First-principles data

According to optB88-vdW, PdAu₃Ag in P3m1 has a density of states N(E) averaged over approximately EF ± 0.2 eV of 0.326 states/eV per atom.
According to PBE+D3(BJ), SnBi₂S₆ in R3 (+1% biaxial strain in the (0001) plane) has a volume per atom of 25.6 A^3/atom.
At the PBEsol level, Bi₂FeAlO₆ in R3 (+2.25% uniaxial strain along [0001], other dimensions held) (remark: not the ground state) shows a mean nearest-neighbour distance of 1.993 Å, a shortest O nearest-neighbour distance of 1.887 Å and a distance from oxygen to the furthest atom in its first coordination sphere of 1.993 Å.
According to PBE, TiMoO₄F₂ in Pmmm (at 2 GPa) has a volume per atom of 14.3 A^3/atom.
According to rigid-ion Morse (force field), Ba₂ZrTiO₆ in Fm3̄m (at 5 GPa) has a volume per atom of 13.3 A^3/atom.
According to PBE, In2AsP in P21/m has a density of 4.901 g/cm³, a mean nearest-neighbour distance of 2.495 Å, an a of 8.689 Å, a b of 4.288 Å, a c-axis lattice parameter of 12.21 Å and a conventional unit cell angle β of 90.89 deg.
According to PBE, WTiO₄ in I4̄m2 (+2% biaxial strain in the (001) plane) has an a of 4.009 Å, a c-axis lattice parameter of 8.639 Å, a density of 7.073 g/cm³, a mean nearest-neighbour distance of 2.007 Å, a shortest W nearest-neighbour distance of 2.006 Å and a distance from tungsten to the furthest atom in its first coordination sphere of 2.035 Å.
At the LDA level, In4Sb3P in P-43m shows a volume per atom of 31.2 A^3/atom.